ordered Mg0.5Cd0.25Zn0.25O in #99
functional: AM05
effective mass of electrons: 0.25 m0

ordered AlP0.4As0.6 in #44, on the lattice of Ga5P2As3
functional: r2SCAN meta-GGA
remark: doubtful
effective mass of electrons: 0.32 m0

ordered Sn1.5Ge0.5SiN4 in #5, -0.8% uniaxial strain along [010]
functional: WC
effective mass of electrons: 0.19 m0

ordered NaZnAs0.25P0.75 in #215
functional: r2SCAN meta-GGA
effective mass of electrons: 0.07 m0

MgZnFe2F10 in C2
functional: optB88-vdW
remark: not the ground state; doubtful
effective mass of electrons: 6.51 m0

BaSnTi2O6 in #38
functional: DFT (PBEsol)
effective mass of electrons: 0.84 m0

Zn4HfSiO8 in #82
functional: r2SCAN meta-GGA
effective mass of electrons: 0.36 m0

NaBiO2 in #166, +4.5% biaxial strain in the (10-10) plane
functional: DFT (PBE)
effective mass of electrons: 0.34 m0

Sr2SnTiO6 in #123
functional: AM05
remark: doubtful
effective mass of electrons: 0.64 m0

potassium dichloroargentate(I) in #164, on the lattice of RbAgCl2
functional: PW91
effective mass of electrons: 0.40 m0

ordered In0.5Ga0.5N in #186, at 8 GPa
functional: rSCAN
effective mass of electrons: 0.12 m0

tetragonal lead(II) titanate in #99, +1.6% biaxial strain in the (110) plane, other dimensions held
functional: DFT (PBEsol)
remark: doubtful
effective mass of electrons: 0.88 m0

Pb2SnTiO6 in #99
functional: DFT (PBEsol)
remark: doubtful
effective mass of electrons: 0.78 m0

YSc3Al2N6 in #5, +2% biaxial strain in the (001) plane, other dimensions held
functional: DFT (PBEsol)
effective mass of electrons: 0.32 m0

CaPbSn2O6 in #123
functional: DFT (PBE)
effective mass of electrons: 0.23 m0

SnGe2O6 in C2, on the lattice of SnSi2O6
functional: DFT (PBEsol)
effective mass of electrons: 0.37 m0

MgZn2O3 in P63mc
functional: r2SCAN meta-GGA
effective mass of electrons: 0.26 m0

Si5GeN8 in Pm, +4.5% biaxial strain in the (001) plane
functional: GFN1-xTB (tight binding)
effective mass of electrons: 1.11 m0

In2AlN3 in #36, -2.4% biaxial strain in the (100) plane, other dimensions held
functional: revPBE+D3(BJ)
effective mass of electrons: 0.16 m0

La4Y2O9 in C2/m, -1.5% biaxial strain in the (100) plane
functional: DFT (PBEsol)
effective mass of electrons: 1.19 m0

Ba3Zr2O7 in I4/mmm, +3% shear strain between [110] and [001]
functional: optB88-vdW
effective mass of electrons: 0.53 m0

SrAl2TiO6 in P4/mmm
functional: DFT (PBEsol)
effective mass of electrons: 0.87 m0

YSc4In2N7 in #160, -2% biaxial strain in the (11-20) plane
functional: DFT (PBEsol)
remark: doubtful
effective mass of electrons: 0.46 m0

Pb3ZrHf2O9 in #123
functional: r2SCAN meta-GGA
remark: doubtful
effective mass of electrons: 0.29 m0